- Li<sub>12</sub>As<sub>2</sub>BiP (Imm2, no. 44): DFT-LDA ΔH<sub>mix</sub> relative to Li<sub>6</sub>AsBi (P-6m2) and Li<sub>6</sub>AsP (P-6m2) 4.028 meV/atom